Simulation summary

SnGe2C3 (Cc), P substituting for C (site 2 of 3), 1 in 18 by r2SCAN (remark: doubtful) => energy of substitution 1.5 eV
Sc3In2N5 (R-3m), Si substituting for In, 1 in 6 by optB88-vdW (remark: doubtful: it includes the strain energy of another functional's geometry) => energy of substitution -0.2 eV
Sn3SiGe4 (P3m1), In substituting for Si, 1 in 4 by PET-OMat-S (machine-learned potential) => energy of substitution -0.1 eV
K2Hg2BiSb (No. 187), Ag dopant on a Hg site (next to 3 Sb), sublattice concentration 1/8 by PBEsol => energy of substitution 0.5 eV
SnSi2O6 (No. 5), Bi dopant on a Sn site, sublattice concentration 1/4 by LDA (remark: doubtful: it includes the strain energy of another functional's geometry) => energy of substitution 2.6 eV
TaRe2 (No. 139), Hf dopant on a Re site, sublattice concentration 1/18 by MACE-MPA-0 (machine-learned potential) => energy of substitution -1.0 eV
CsCl-type LaZn (Pm-3m), Al substituting for Zn, 1 in 16 by PET-OMAD-S (machine-learned potential) => energy of substitution -0.1 eV
L21 Co2MnSi, Hg dopant on a Si site, sublattice concentration 1/8 by SevenNet-l3i5 (machine-learned potential) => energy of substitution 3.1 eV
ordered Ba0.5Sr0.5F2 (No. 166), Ca dopant on a Sr site, sublattice concentration 1/4 by r2SCAN (remark: doubtful: it includes the strain energy of another functional's geometry) => energy of substitution 0.3 eV
ordered Sn0.25Ge0.625Si0.125 (No. 156), B dopant on a Si site, sublattice concentration 1/4 by PBEsol (remark: doubtful) => energy of substitution 0.8 eV
CsCl-type LiPd, Ni dopant on a Pd site, sublattice concentration 1/16 by PBEsol => energy of substitution 1.2 eV
Al3SbAs2 (Imm2), Se substituting for Sb, 1 in 5 by revPBE+D3(BJ) (remark: doubtful: it includes the strain energy of another functional's geometry) => energy of substitution -0.3 eV
HfZrCN (R3m), Ti substituting for Zr, 1 in 7 by vdW-DF-cx (remark: doubtful: it includes the strain energy of another functional's geometry) => energy of substitution 0.4 eV
L10 PdHg, In dopant on a Hg site, sublattice concentration 1/16 by r2SCAN (remark: doubtful) => energy of substitution -0.7 eV
WC-type NbN (No. 187), Zr dopant on a Nb site, sublattice concentration 1/18 by r2SCAN => energy of substitution -0.2 eV
IrPtNi2Si4 (No. 6), Ag dopant on a Ni site (site 2 of 2), sublattice concentration 1/8 by MACE-MPA-0 (machine-learned potential) => energy of substitution 2.0 eV
α-TiNI (No. 59), Br dopant on an I site, sublattice concentration 1/8 by PBE+D3(BJ) => energy of substitution -0.5 eV
MgGeN2 (R-3m), O substituting for N, 1 in 14 by PBE+D3(BJ) (remark: doubtful: it includes the strain energy of another functional's geometry) => energy of substitution -1.4 eV
Pt3TeSe5 (P3m1), Bi substituting for Se (site 3 of 5), 1 in 20 by rev-vdW-DF2 => energy of substitution 0.5 eV
2H-AlP, S dopant on a P site, sublattice concentration 1/18 by PBEsol => energy of substitution 0.3 eV
2H-WS2, Ga dopant on a W site, +4.5% (0001) epitaxial strain, dopant fraction 1/8 by PBE (remark: doubtful: it includes the strain energy of another functional's geometry) => energy of substitution 4.0 eV
SiC (No. 119), B dopant on a C site, +1% (001) epitaxial strain, dopant fraction 1/27 by r2SCAN (remark: doubtful: it includes the strain energy of another functional's geometry) => energy of substitution 2.5 eV
LuNbSe4 (No. 187), Ta dopant on a Nb site, -1% (0001) epitaxial strain, dopant fraction 1/4 by PBE+D3(BJ) => energy of substitution 0.1 eV
ordered HfGe0.5Si0.5O4 (No. 82), In dopant on a Hf site (site 1 of 2), sublattice concentration 1/4 by PBE (remark: doubtful) => energy of substitution 7.9 eV
K2PtCl4 (P4/mmm), Se substituting for Cl, 1 in 16 by SevenNet-l3i5 (machine-learned potential) => energy of substitution 1.8 eV
Mg5Au (No. 155), Ag dopant on an Au site, sublattice concentration 1/4 by PBE (remark: doubtful: it includes the strain energy of another functional's geometry) => energy of substitution 0.8 eV
MoSeTe (No. 164), P dopant on a Te site, ε_biaxial = +1.2%, strain plane (0001) in the ordered-cell basis, doping level 1/8 by rev-vdW-DF2 => energy of substitution 0.4 eV
Ti2NBr (P-6m2), C substituting for N, under -1% of biaxial strain in the (0001) plane (on the ordered crystal's own axes), 1 in 9 by PBE (remark: doubtful: it includes the strain energy of another functional's geometry) => energy of substitution 1.7 eV
ZrCu2Cd (Fm-3m), Au substituting for Cu, 1 in 16 by PBE => energy of substitution -0.5 eV
CeMo2CSi2 (No. 65), Lu dopant on a Ce site, ε_biaxial = +1%, strain plane (110) in the ordered-cell basis, doping level 1/4 by PET-OMat-S (machine-learned potential) => energy of substitution 0.5 eV
C (Fd-3m), Si substituting for C, 1 in 54 by PBE (remark: doubtful: it includes the strain energy of another functional's geometry) => energy of substitution 4.2 eV
CaZrO3 (No. 156), Hf dopant on a Zr site, ε_biaxial = +2%, strain plane (0001) in the ordered-cell basis, doping level 1/6 by PBEsol (remark: doubtful: it includes the strain energy of another functional's geometry) => energy of substitution 0.1 eV